{"compound": "ferroelectric Pca2_1 Hf₀.₅Zr₀.₅O₂(001) film sandwiched between W(110) electrodes under short-circuit conditions", "system": "8 cation planes thick, ordered alloy, bcc W strained to fit the film, abrupt single-domain model, polarization counted from cubic fluorite, with 1/2 O added for each outermost cation at its top interface, at the top electrode", "method": "PBEsol with a finer k-mesh on r²SCAN+rVV10 geometries", "remark": "the same calculation in r2SCAN+rVV10 missed its lab check; includes any change in the interface's bonding", "change in electron Schottky barrier height on polarization reversal (P away from minus toward the electrode) [eV]": 0.23}
{"compound": "tetragonal (P4mm) PbTiO₃(001) sandwiched between short-circuited Pt(001) electrodes", "system": "25 cation planes thick, ending in TiO2, fcc Pt strained to fit the film, abrupt single-domain model", "method": "PBEsol with a finer k-mesh on r²SCAN+rVV10 geometries", "remark": "the same calculation in r2SCAN+rVV10 missed its lab check; a band edge may be pinned at the Fermi level; includes any change in the interface's bonding", "change in electron Schottky barrier height on polarization reversal (P away from minus toward the electrode) [eV]": 0.45}
{"compound": "tetragonal-phase (P4mm) PbTiO₃(001) with RuO₂-terminated SrRuO₃(001) top and bottom contacts shorted together", "system": "17 cation planes thick, ending in PbO, cubic perovskite SrRuO3 strained to fit the film, abrupt single-domain model", "method": "PBEsol with a finer k-mesh on r²SCAN+rVV10 geometries", "remark": "the same calculation in r2SCAN+rVV10 missed its lab check; a band edge is near the Fermi level in r2SCAN+rVV10, so carriers may spill into the film; includes any change in the interface's bonding", "change in electron Schottky barrier height on polarization reversal (P away from minus toward the electrode) [eV]": 1.12}
{"compound": "tetragonal (P4mm) BaTiO₃(001) sandwiched between short-circuited Pt(001) electrodes", "system": "17 cation planes thick, ending in TiO2, at -2% biaxial strain, fcc Pt strained to fit the film, abrupt single-domain model", "method": "TASK on r²SCAN+rVV10 geometries", "remark": "the same calculation in r2SCAN+rVV10 missed its lab check; sensitive to the k-mesh; carriers spilled into the film in r2SCAN+rVV10, so barriers and fields reflect a pinned band edge, not the interface; includes any change in the interface's bonding", "change in electron Schottky barrier height on polarization reversal (P away from minus toward the electrode) [eV]": 0.92}
{"compound": "wurtzite-type AlN(0001) capacitor with Al-terminated NiAl(001) electrodes at zero bias", "system": "8 cation planes thick, CsCl-type NiAl strained to fit the film, abrupt single-domain model", "method": "PBEsol with a finer k-mesh on r²SCAN+rVV10 geometries", "remark": "the same calculation in r2SCAN+rVV10 missed its lab check; the electrode is strained by up to 6.0%; includes any change in the interface's bonding", "change in electron Schottky barrier height on polarization reversal (P away from minus toward the electrode) [eV]": -0.85}
{"compound": "a shorted capacitor of polar (Pca21) ZrO2 (001) between C-ended TaC(111) electrodes", "system": "8 cation planes thick, rock-salt TaC strained to fit the film, abrupt single-domain model, polarization counted from cubic fluorite", "method": "r²SCAN+rVV10", "remark": "this method missed its lab check; an electrode reconstructed; includes any change in the interface's bonding", "change in electron Schottky barrier height on polarization reversal (P away from minus toward the electrode) [eV]": -0.01, "thick-film-scaled ΔΦB for electrons (P away from electrode − P toward electrode) [eV]": -0.01, "screening length λ_eff [Å]": 0.000}
{"compound": "a shorted capacitor of polar (Pca21) Hf0.5Zr0.5O2 (001) between Cu(110) electrodes", "system": "8 cation planes thick, ordered alloy, fcc Cu strained to fit the film, abrupt single-domain model, polarization counted from cubic fluorite", "method": "RPBE on r²SCAN+rVV10 geometries", "remark": "the same calculation in r2SCAN+rVV10 missed its lab check; includes any change in the interface's bonding", "change in electron Schottky barrier height on polarization reversal (P away from minus toward the electrode) [eV]": -0.11}
{"compound": "MFM capacitor of tetragonal (P4mm) BaTiO₃ (001) with its TiN(001) top and bottom electrodes shorted", "system": "16 cation planes thick, ending in TiO2 below and BaO above, rock-salt TiN strained to fit the film, abrupt single-domain model, at the bottom electrode", "method": "PBEsol with a finer k-mesh on r²SCAN+rVV10 geometries", "remark": "the same calculation in r2SCAN+rVV10 missed its lab check; the electrode is strained by up to 6.1%; carriers spilled into the film in r2SCAN+rVV10, so barriers and fields reflect a pinned band edge, not the interface; rough, as the potential in the film isn't linear; includes any change in the interface's bonding", "change in electron Schottky barrier height on polarization reversal (P away from minus toward the electrode) [eV]": 0.02}